Simulation summary

| Compound | Symmetry | Method | Remark | Electron effective mass m* [m_0] |
|---|---|---|---|---|
| ScSn3C3N | Pm | LAK | - | 0.24 |
| Ga2SiSe | I-42d | TASK | - | 0.21 |
| Ca2ZrSnN4 | P2/m | r2SCAN | - | 0.42 |
| PdGeF6 | R-3m | r2SCAN | doubtful: it relaxed to a cell whose proportions differ from the given one's by over 8% | 0.94 |
| Ga2BP3 | Imm2 | PBEsol | - | 0.33 |
| ReAlSn | P4/nmm | r2SCAN | doubtful: the gap is so narrow that the bands may be inverted | 0.49 |
| Al2GeSe | I-42d | r2SCAN | - | 0.34 |
| BiCrO3 | R-3c | PBEsol | not the ground state | 0.55 |
| Cs4AgAuPAs | Cm | optB88-vdW | doubtful | 0.39 |
| KBaSeBr | P4/mmm | r2SCAN | - | 0.47 |
| HgZn4SSe4 | R3m | GAM | doubtful: the gap is so narrow that the bands may be inverted | 0.06 |
| Tl2PtBr5F | I4mm | PBEsol | - | 0.49 |
| KBrF2 | P6_3/mmc | LDA | - | 0.95 |
| Mg4TaPN6 | Cm | rVV10 | doubtful | 0.93 |
| GaBP2 | Cm | r²SCAN+D3(BJ) | - | 0.37 |
| Cs5K3S2Se2 | Cm | AM05 | - | 0.35 |